DFT results

ZnMg$_2$Si$_2$GeP$_6$ (Cm) / r²SCAN / density ρ: 2.839 g/cm^3 / ⟨d$_{NN}$⟩: 2.276 Å / cell length a: 6.685 Å / b lattice parameter: 11.59 Å / length of lattice vector c: 6.473 Å / β (conventional cell): 90.13 °
AlGaNP (P3m1), (11$\bar{2}$0) surface plane, 5.3-Å-thick slab / WC / electron affinity (EA): 4.37 eV
PdTe$_2$ (P$\bar{3}$m1), (10$\bar{1}$0) surface plane, 14.2-Å-thick slab / PBE / surface energy γ: 0.35 J/m²
ZnMgGe$_2$Sb$_4$ (I$\bar{4}$), neutral vacancy on the Ge sublattice (site 2 of 2), 32 atoms per supercell, pure elements as reference / PBEsol (remark: doubtful) / formation enthalpy: 1.15 eV